Computed values

| crystal | system | functional | remark | result |
|---|---|---|---|---|
| reaction H$_{2}$O + GeF$_{3}$(GeH$_{3}$) → GeH$_{4}$ + GeF$_{3}$(OH) in aqueous solution | in pure water, 1 M undissociated molecules, continuum solvation only | ωB97M-V/C-PCM//B3LYP-D4 | checked against only a few measurements | Δ$_{r}$G(25 °C) 16.8 kJ/mol |
| reaction H$_{2}$O$_{2}$ + Ge(OH)(GeH$_{3}$)$_{3}$ → H$_{2}$O + Ge(OH)(GeH$_{3}$)$_{2}$(OGeH$_{3}$) in aqueous solution | in pure water, 1 M undissociated molecules, continuum solvation only | r2SCAN-D4/SMD//B3LYP-D4 | checked against only a few measurements | Δ$_{r}$G(25 °C) -357.1 kJ/mol |
| aqueous reaction HF + Si(OH)3(OSiF2(OSi(OH)3)) → Si(OH)4 + Si(OH)3(OSiF3) | in pure water, 1 M undissociated molecules, continuum solvation only | r2SCAN-D4/SMD//B3LYP-D4 | checked against only a few measurements; the continuum hydrates HF too weakly | Δ$_{r}$G(25 °C) -18.5 kJ/mol |
| reaction H$_{2}$O$_{2}$ + Zr(OH)$_{3}$(NHZrF$_{3}$) → ZrF$_{3}$(OOH) + Zr(OH)$_{3}$(NH$_{2}$) in aqueous solution | in pure water, 1 M undissociated molecules, continuum solvation only | DLPNO-CCSD(T)/CBS//B3LYP-D4 plus ωB97M-V/SMD solvation | checked against only a few measurements | Δ$_{r}$G(25 °C) -85.6 kJ/mol |
| reaction HF + SiH$_{2}$(OH)(SiH$_{2}$PH$_{2}$) → SiH$_{2}$F(OH) + SiH$_{3}$(PH$_{2}$) in aqueous solution | in pure water, 1 M undissociated molecules, continuum solvation only | PBE0-D3(BJ)/SMD//B3LYP-D4 | checked against only a few measurements; the continuum hydrates HF too weakly | Δ$_{r}$G(25 °C) -125.4 kJ/mol |
| the aqueous reaction H2O2 + SiH2(OH)(SiH2F) → H2O + SiH2(OH)(OSiH2F) | undissociated molecules at 1 mol/L in pure water, no explicit solvent | ωB97M-V/C-PCM//B3LYP-D4 | checked against only a few measurements | Δ$_{r}$G(25 °C) -572.8 kJ/mol |
| reaction HF + Si(OH)(OSiH$_{3}$)$_{3}$ → SiF(OSiH$_{3}$)$_{3}$ + H$_{2}$O in aqueous solution | in pure water, 1 M undissociated molecules, continuum solvation only | ωB97M-V/SMD//B3LYP-D4 | checked against only a few measurements; the continuum hydrates HF too weakly | Δ$_{r}$G(25 °C) -32.2 kJ/mol; change in electronic energy on reaction -39.8 kJ/mol |
| reaction HF + GeH$_{2}$F(GeH$_{3}$) → GeH$_{2}$F$_{2}$ + GeH$_{4}$ in aqueous solution | in pure water, 1 M undissociated molecules, continuum solvation only | ωB97M-V/C-PCM//B3LYP-D4 | checked against only a few measurements | Δ$_{r}$G(25 °C) -37.0 kJ/mol |
| reaction HF + Si(GeH$_{3}$)$_{3}$(OSiH$_{3}$) → SiF(GeH$_{3}$)$_{2}$(OSiH$_{3}$) + GeH$_{4}$ in aqueous solution | in pure water, 1 M undissociated molecules, continuum solvation only | PBE0-D3(BJ)/SMD//B3LYP-D4 | checked against only a few measurements; the continuum hydrates HF too weakly | Δ$_{r}$G(25 °C) -98.7 kJ/mol |
| reaction HF + Si(OH)$_{2}$(OSiH$_{3}$)(CH$_{2}$SiH$_{3}$) → SiH$_{3}$(OH) + SiF(OH)$_{2}$(CH$_{2}$SiH$_{3}$) in aqueous solution | in pure water, 1 M undissociated molecules, continuum solvation only | r2SCAN-D4/SMD//B3LYP-D4 | checked against only a few measurements; the continuum hydrates HF too weakly | Δ$_{r}$G(25 °C) -35.2 kJ/mol |
| reaction H$_{2}$O$_{2}$ + SiH(OSiH$_{3}$)$_{3}$ → H$_{2}$O + Si(OH)(OSiH$_{3}$)$_{3}$ in aqueous solution | in pure water, 1 M undissociated molecules, continuum solvation only | PBE0-D3(BJ)/SMD//B3LYP-D4 | checked against only a few measurements | Δ$_{r}$G(25 °C) -436.6 kJ/mol |
| reaction Si(OH)(CH$_{3}$)(SiH$_{3}$)$_{2}$ + H$_{2}$O$_{2}$ → Si(OH)(CH$_{3}$)(SiH$_{3}$)(OSiH$_{3}$) + H$_{2}$O in aqueous solution | in pure water, 1 M undissociated molecules, continuum solvation only | DLPNO-CCSD(T)/CBS//B3LYP-D4 plus ωB97M-V/SMD solvation | checked against only a few measurements | Δ$_{r}$G(25 °C) -543.3 kJ/mol |
| reaction H$_{2}$O + Si(OH)$_{3}$(CH$_{2}$Cl) → CH$_{3}$Cl + Si(OH)$_{4}$ in aqueous solution | in pure water, 1 M undissociated molecules, continuum solvation only | PBE0-D3(BJ)/SMD//B3LYP-D4 | checked against only a few measurements | Δ$_{r}$G(25 °C) -107.1 kJ/mol |
| reaction Si(CH$_{3}$)$_{4}$ + HF → CH$_{4}$ + SiF(CH$_{3}$)$_{3}$ in aqueous solution | in pure water, 1 M undissociated molecules, continuum solvation only | DLPNO-CCSD(T)/CBS//B3LYP-D4 plus ωB97M-V/SMD solvation | checked against only a few measurements; the continuum hydrates HF too weakly | Δ$_{r}$G(25 °C) -142.3 kJ/mol |
| reaction HF + Si(OH)$_{3}$(OSiH$_{3}$) → SiH$_{3}$(OH) + SiF(OH)$_{3}$ in aqueous solution | in pure water, 1 M undissociated molecules, continuum solvation only | LC-ωPBE-D3(BJ)/SMD//B3LYP-D4 | checked against only a few measurements; the continuum hydrates HF too weakly | Δ$_{r}$G(25 °C) -26.5 kJ/mol |
| reaction HF + SiH$_{4}$ → SiH$_{3}$F + H$_{2}$ in aqueous solution | in pure water, 1 M undissociated molecules, continuum solvation only | ωB97M-V/SMD//B3LYP-D4 | checked against only a few measurements; the continuum hydrates HF too weakly | Δ$_{r}$G(25 °C) -87.5 kJ/mol; change in electronic energy on reaction -84.5 kJ/mol |
| the aqueous reaction H7F2N3Si3 (SMILES F[Si]1(F)N[SiH2]N[SiH2]N1) + H2O → SiF2(OH)(NHSiH2NHSiH2NH2) | undissociated molecules at 1 mol/L in pure water, no explicit solvent | r2SCAN-D4/SMD//B3LYP-D4 | checked against only a few measurements | Δ$_{r}$G(25 °C) -37.4 kJ/mol |
| reaction H$_{2}$O$_{2}$ + Ge(OH)$_{2}$(SiH$_{3}$)$_{2}$ → Ge(OH)$_{2}$(OOH)(SiH$_{3}$) + SiH$_{4}$ in aqueous solution | in pure water, 1 M undissociated molecules, continuum solvation only | DLPNO-CCSD(T)/CBS//B3LYP-D4 plus ωB97M-V/SMD solvation | checked against only a few measurements | Δ$_{r}$G(25 °C) -27.8 kJ/mol |
| the aqueous reaction HCl + Ti(OH)3(OSi(OH)3) → Si(OH)4 + TiCl(OH)3 | undissociated molecules at 1 mol/L in pure water, no explicit solvent | ωB97M-V/C-PCM//B3LYP-D4 | checked against only a few measurements | Δ$_{r}$G(25 °C) -26.6 kJ/mol |
| formation of In(OH)$_{3}$(H$_{2}$O) and ZnF(OH)(H$_{2}$O)$_{2}$ from HF and Zn(OH)(OIn(OH)$_{2}$(H$_{2}$O))(H$_{2}$O)$_{2}$ in aqueous solution | in pure water, 1 M undissociated molecules, continuum solvation only | ωB97M-V/C-PCM//B3LYP-D4 | checked against only a few measurements | Δ$_{r}$G(25 °C) 24.1 kJ/mol |
| HF + Hf(NH$_{2}$)$_{3}$(NHHf(NH$_{2}$)$_{3}$) → HfF(NH$_{2}$)$_{3}$ + Hf(NH$_{2}$)$_{4}$ (in water) | in pure water, 1 M undissociated molecules, continuum solvation only | PBE0-D3(BJ)/SMD//B3LYP-D4 | checked against only a few measurements; the continuum hydrates HF too weakly | Δ$_{r}$G(25 °C) -113.2 kJ/mol |
| reaction CH$_{3}$C(O)OOH + GeH(GeH$_{3}$)$_{2}$(SiH$_{3}$) → CH$_{3}$COOH + Ge(OH)(GeH$_{3}$)$_{2}$(SiH$_{3}$) in aqueous solution | in pure water, 1 M undissociated molecules, continuum solvation only | ωB97M-V/SMD//B3LYP-D4 | checked against only a few measurements | Δ$_{r}$G(25 °C) -349.3 kJ/mol; change in electronic energy on reaction -356.1 kJ/mol |
| H$_{2}$O$_{2}$ + Si(OH)$_{3}$(OAl(OH)$_{2}$(H$_{2}$O)) → Al(OH)$_{2}$(OOH)(H$_{2}$O) + Si(OH)$_{4}$ (in water) | in pure water, 1 M undissociated molecules, continuum solvation only | LC-ωPBE-D3(BJ)/SMD//B3LYP-D4 | checked against only a few measurements | Δ$_{r}$G(25 °C) 34.5 kJ/mol |
| the aqueous reaction HF + Zn(OH)(OZn(OH)(H2O)2)(H2O)2 → ZnF(OH)(H2O)2 + Zn(OH)2(H2O)2 | undissociated molecules at 1 mol/L in pure water, no explicit solvent | LC-ωPBE-D3(BJ)/SMD//B3LYP-D4 | checked against only a few measurements; the continuum hydrates HF too weakly | Δ$_{r}$G(25 °C) 1.1 kJ/mol |
| H$_{3}$PO$_{4}$ + Si(OH)$_{3}$(OSiF$_{3}$) → SiF$_{3}$(OP(O)(OH)$_{2}$) + Si(OH)$_{4}$ in water | in pure water, 1 M undissociated molecules, continuum solvation only | LC-ωPBE-D3(BJ)/SMD//B3LYP-D4 | checked against only a few measurements | Δ$_{r}$G(25 °C) 24.0 kJ/mol |
| formation of GaF$_{2}$(OH)(H$_{2}$O) and Ga(OH)$_{3}$(H$_{2}$O) from H$_{2}$O and Ga(OH)$_{2}$(OGaF$_{2}$(H$_{2}$O))(H$_{2}$O) in aqueous solution | in pure water, 1 M undissociated molecules, continuum solvation only | DLPNO-CCSD(T)/CBS//B3LYP-D4 plus ωB97M-V/SMD solvation | checked against only a few measurements | Δ$_{r}$G(25 °C) 32.5 kJ/mol |
| reaction NH$_{3}$ + SiH(SiH$_{3}$)$_{3}$ → Si(NH$_{2}$)(SiH$_{3}$)$_{3}$ + H$_{2}$ in aqueous solution | in pure water, 1 M undissociated molecules, continuum solvation only | LC-ωPBE-D3(BJ)/SMD//B3LYP-D4 | checked against only a few measurements | Δ$_{r}$G(25 °C) 1.0 kJ/mol |
| reaction HCl + Ti(OH)$_{3}$(OTiF$_{3}$) → TiF$_{3}$Cl + Ti(OH)$_{4}$ in aqueous solution | in pure water, 1 M undissociated molecules, continuum solvation only | DLPNO-CCSD(T)/CBS//B3LYP-D4 plus ωB97M-V/SMD solvation | checked against only a few measurements | Δ$_{r}$G(25 °C) 20.5 kJ/mol |
| the aqueous reaction H3PO4 + Sb(OH)2(OSb(OH)2) → P(O)(OH)2(OSb(OH)2) + Sb(OH)3 | undissociated molecules at 1 mol/L in pure water, no explicit solvent | LC-ωPBE-D3(BJ)/SMD//B3LYP-D4 | checked against only a few measurements | Δ$_{r}$G(25 °C) -24.0 kJ/mol |
| the aqueous reaction CH3C(O)OOH + SiH(GeH3)2(SiH3) → CH3COOH + Si(OH)(GeH3)2(SiH3) | undissociated molecules at 1 mol/L in pure water, no explicit solvent | ωB97M-V/C-PCM//B3LYP-D4 | checked against only a few measurements | Δ$_{r}$G(25 °C) -394.2 kJ/mol |
| reaction NH$_{3}$ + SiF(OH)$_{3}$ → HF + Si(OH)$_{3}$(NH$_{2}$) in aqueous solution | in pure water, 1 M undissociated molecules, continuum solvation only | r2SCAN-D4/SMD//B3LYP-D4 | checked against only a few measurements; the continuum hydrates HF too weakly | Δ$_{r}$G(25 °C) 83.5 kJ/mol |
| reaction HF + SiHF$_{2}$(GeH$_{3}$) → SiHF$_{3}$ + GeH$_{4}$ in aqueous solution | in pure water, 1 M undissociated molecules, continuum solvation only | PBE0-D3(BJ)/SMD//B3LYP-D4 | checked against only a few measurements; the continuum hydrates HF too weakly | Δ$_{r}$G(25 °C) -122.1 kJ/mol |